Compound; System; Functional; Remark; Final-state contribution to the O 1s core-level shift relative to the substrate peak [eV]
hydroxylated wurtzite ZnO(0001), with 5.6 bridging OH per nm²; "surface O atom (bonded to H and Zn, and to Ta of the adsorbate; donating an H bond to O; 0.4 Å above the adsorbate-free surface's top heavy atom) beside the adsorbed product of the step O-H* + Ta(NMe2)5 → O-Ta(NMe2)4* + HNMe2, coverage 0.92 per nm²"; r²SCAN ΔSCF on r²SCAN+rVV10 geometries; "its lab check passed, but had no case like this; the slab has an unscreened polarization field; the product may have lower forms"; 0.78